Q: What does HSE give for a (100) slab of Pb₂Cd₂SnSe₅ (R3̄m) (film 10.7 angstroms in thickness)?
A: The calculated band gap is 0.54 eV.

Q: What does vdW-DF3-opt2 give for a (100) slab of wurtzite-derived Mg₂SbN₃ (Cmc2₁) (film 15.4 angstroms in thickness)?
A: The calculated band gap is 1.55 eV.

Task: estimate the r²SCAN result for a (112̄0) slab of BaPtZnIn (R3m) (film 6.7 angstroms in thickness).
Answer: calculated band gap 0.00 eV

Task: estimate the HISS result for a (010) slab of ordered Cd₀.₆Zn₀.₄S₀.₆Te₀.₄ (Cm) (film 6.3 angstroms in thickness).
Answer: calculated band gap 3.04 eV

Task: estimate the HSE result for a (010) slab of TiSnS₄ (P2₁/c) (film 9.2 angstroms in thickness).
Answer: calculated band gap 1.00 eV

Task: estimate the HSE result for a (101̄0) slab of Mg₆Pt₂Ag (P3̄m1) (film 8.0 angstroms in thickness).
Answer: calculated band gap 0.00 eV

Task: estimate the HSEsol result for the (100) surface of RbCuO2 (C2/c) (15.9 Å film).
Answer: calculated band gap 2.18 eV

Task: estimate the HSE result for CoNi2Si3 (P21/m).
Answer: calculated band gap 0.00 eV

Task: estimate the HSEsol result for a (112̄0) slab of FeCo₃Pd₂ (P3m1) (film 3.9 angstroms in thickness).
Answer: calculated band gap 0.00 eV

Task: estimate the HSEsol result for TiV₃C₂P₂ (P3m1).
Answer: calculated band gap 0.00 eV

Task: estimate the HISS result for TaNi₄Ga (C2/m).
Answer: calculated band gap 0.00 eV

Q: What does r²SCAN give for Ca₃Y₃P₃Te₂S (Cm)?
A: The calculated band gap is 0.92 eV.

Q: What does r²SCAN give for FePt₃Ni₂ (P1̄)?
A: The calculated band gap is 0.00 eV.

Task: estimate the r2SCAN+rVV10 result for a (110) slab of Mo₂RhNi (Pmmm) (film 8.8 angstroms in thickness).
Answer: calculated band gap 0.00 eV

Task: estimate the HSE result for BaPdP (I4₁md).
Answer: calculated band gap 0.00 eV

Task: estimate the r²SCAN result for the (11-20) surface of SnGe3 (R-3) (15.5 Å film).
Answer: calculated band gap 0.00 eV